Calculated properties

Crystal, Space group, Case, Functional, Remark, Result
La3CuGeSe7, P63, Ge vacancy, hybrid DFT (HSE06), further charges may be stable, charge-state transition level (4-/2-) referenced to the VBM 1.63 eV; charge-state transition level (4-/2-) under the CBM 0.51 eV
Mg1 Se4 Zn3, I4̄2m, "point defect Pm(Zn), site 4d at 0 0.5 0.25", r2SCAN with HSE06 band edges, 4f levels left out, charge-state transition level (0/+) referenced to the VBM 2.65 eV; donor ionization energy (0/+) 0.03 eV
Ca6 O8 Sn1, Fm3̄m, point defect Ca(Sn), r2SCAN with HSE06 band edges, further charges may be stable, charge-state transition level (2-/-) referenced to the VBM 2.01 eV; charge-state transition level (2-/-) under the CBM 2.90 eV
scandium aluminate perovskite, -, point defect Cr(Sc), r2SCAN with HSE06 band edges, -, charge-state transition level (2+/3+) referenced to the VBM 0.54 eV; charge-state transition level (2+/3+) under the CBM 6.03 eV; charge-state transition level (+/2+) referenced to the VBM 0.80 eV; charge-state transition level (+/2+) under the CBM 5.77 eV; charge-state transition level (0/+) referenced to the VBM 1.60 eV; donor ionization energy (0/+) 4.98 eV
Bi2 I1 Nd1 O4, P4/mmm, point defect Vac(Nd), DD-RSH-CAM, further charges may be stable; 4f levels left out, charge-state transition level (2+/3+) referenced to the VBM 0.07 eV; charge-state transition level (2+/3+) under the CBM 2.38 eV; charge-state transition level (+/2+) referenced to the VBM 0.11 eV; charge-state transition level (+/2+) under the CBM 2.34 eV; charge-state transition level (3-/+) referenced to the VBM 0.81 eV; charge-state transition level (3-/+) under the CBM 1.64 eV
Hg2 Mg1 Se3, Imm2, "point defect F(Se), site 2b at 0 0.5 0.27", hybrid DFT (HSE06), -, charge-state transition level (0/+) referenced to the VBM 0.97 eV; donor ionization energy (0/+) 0.00 eV
InGaZnO4, P2/m, "O vacancy, an ordered alloy", DFT (r2SCAN), -, charge-state transition level (0/2+) referenced to the VBM 1.49 eV
As1 Ca6 P1 Sb2, P2₁/c, point defect C(Sb), r2SCAN+rVV10 with HSE06 band edges, further charges may be stable, charge-state transition level (2+/3+) referenced to the VBM 0.14 eV; charge-state transition level (2+/3+) under the CBM 1.55 eV; charge-state transition level (0/2+) referenced to the VBM 0.53 eV; charge-state transition level (0/2+) under the CBM 1.17 eV; acceptor ionization energy (-/0) 0.93 eV; charge-state transition level (-/0) under the CBM 0.76 eV
Ag2 Cd1 Se2 Si1 Te2, C2, point defect N(Te), hybrid DFT (HSE06), -, acceptor ionization energy (-/0) 0.07 eV; charge-state transition level (-/0) under the CBM 1.26 eV
Bi1 F1 S2 Sr1, P4/nmm, point defect Vac(F), DD-RSH-CAM, "By its imaginary polar vibration the perfect crystal would distort at 0 K, and these numbers are for the undistorted form", charge-state transition level (0/+) referenced to the VBM 1.17 eV; donor ionization energy (0/+) 0.00 eV
Sn2TeSe6, C2/m, "F on Se's site, site 4i at 0.17 0 0.09", r2SCAN+rVV10 with HSE06 band edges, further charges may be stable, charge-state transition level (0/+) referenced to the VBM 0.58 eV; donor ionization energy (0/+) 0.01 eV
AsF5, I4/m, F vacancy, hybrid DFT (HSE06), "By its imaginary polar vibration the perfect crystal would distort at 0 K, and these numbers are for the undistorted form", charge-state transition level (0/+) referenced to the VBM 4.37 eV; donor ionization energy (0/+) 2.35 eV; acceptor ionization energy (-/0) 4.47 eV; charge-state transition level (-/0) under the CBM 2.25 eV